{"compound": "(Sc, W) co-doped monoclinic Hf0.5Zr0.5O2 (P21/c) with 12.5% Sc and 6.25% W on the cation sites", "system": "unstressed, disorder represented by a single Hf13Zr13Sc4W2O64 quasirandom cell", "method": "r2SCAN+rVV10", "monoclinic angle [°]": 99.1, "average volume per cation [Å³]": 34.21}
{"compound": "Sc-doped monoclinic ZrO2 (P21/c) with Sc on 12.5% of cation sites and charge-compensating vacancies on 3.12% of O sites", "system": "lattice-matched to the polar phase's (001) plane under 0% biaxial strain, own minimum-energy orientation, cation disorder from a single Zr28Sc4O62 SQS", "method": "r2SCAN+rVV10", "monoclinic angle [°]": 98.7, "average volume per cation [Å³]": 34.70, "(σxx + σyy)/2 with z along the plane normal, tensile positive [GPa]": -1.7}
{"compound": "monoclinic (P21/c) ZrO2 with Mg on 6.25% of the cation sites and Ta on 12.5% of the cation sites", "system": "stress-free, one quasi-random Zr26Ta4Mg2O64 cell", "method": "r2SCAN+rVV10", "monoclinic angle [°]": 99.1, "average volume per cation [Å³]": 34.43}
{"compound": "(Si, Ce) co-doped monoclinic HfO2 (P21/c) with 3.12% Si and 3.12% Ce on the cation sites", "system": "unstressed, disorder represented by a single Hf30SiCeO64 quasirandom cell", "method": "r2SCAN+rVV10", "monoclinic angle [°]": 99.2, "average volume per cation [Å³]": 34.47}
{"compound": "(Mg, Nb) co-doped monoclinic ZrO2 (P21/c) with 6.25% Mg and 12.5% Nb on the cation sites", "system": "unstressed, disorder represented by a single Zr26Nb4Mg2O64 quasirandom cell", "method": "r2SCAN+rVV10", "monoclinic angle [°]": 99.1, "average volume per cation [Å³]": 34.43}